Simulation summary

When monoclinic CaPdSi [No. 14] (r2SCAN-relaxed structure, b < a < c) is calculated with HSE06 + Boltzmann transport with a constant mean free path (remark: the same calculation in r2SCAN missed its lab check; a component's sign depends on the scattering that is assumed), the direction-averaged ordinary low-field Hall coefficient R_H at 295 K (negative for electrons) is 1.03 ×10⁻¹⁰ m³/C.